Simulation summary

polar orthorhombic (Pca21) Hf0.5Zr0.5O2 with Y on 6.25% of the cation sites, Ge on 3.12% of the cation sites and compensating vacancies on 1.56% of the O sites (stress-free, one quasi-random Zr15Hf14Y2GeO63 cell, uniform polarization reversal through the tetragonal structure) was studied in r2SCAN+rVV10 (remark: this method missed its lab check; real films switch at far lower fields), where its theoretical intrinsic coercivity from the steepest slope of the polarization-reversal path, forward equals 8.3 MV/cm and its ideal coercive field from the steepest point of the switching energy profile, backward equals 6.2 MV/cm. Within r2SCAN+rVV10, polar o-HfO2 with 12.5% of the cations replaced by Y and 3.12% of the O sites left vacant as compensation (stress-free, one Hf28Y4O62 SQS, homogeneous ferroelectric reversal along the tetragonal-mediated path) (remark: this method missed its lab check; real films switch at far lower fields) is found to have a theoretical intrinsic coercivity from the steepest slope of the polarization-reversal path, forward of 9.5 MV/cm and an ideal coercive field from the steepest point of the switching energy profile, backward of 3.0 MV/cm. Within PBEsol, ferroelectric Pca21-phase HfO2 with uncompensated V_O (3.12% of O sites) (unstressed, Hf32O62 simulation cell, uniform polarization switching through a tetragonal intermediate structure) (remark: the same calculation in r2SCAN+rVV10 missed its lab check; real films switch at far lower fields) is found to have a theoretical intrinsic coercivity from the steepest slope of the polarization-reversal path, forward of 17.9 MV/cm and an ideal coercive field from the steepest point of the switching energy profile, backward of 17.9 MV/cm. orthorhombic Pca2₁ ZrO2 (+1% biaxially strained (111) film, homogeneous polarization reversal along the T-phase path) was studied in LDA (remark: the same calculation in r2SCAN+rVV10 missed its lab check; real films switch at far lower fields), where its theoretical intrinsic coercivity from the steepest slope of the polarization-reversal path, forward equals 10.4 MV/cm and its ideal coercive field from the steepest point of the switching energy profile, backward equals 10.4 MV/cm.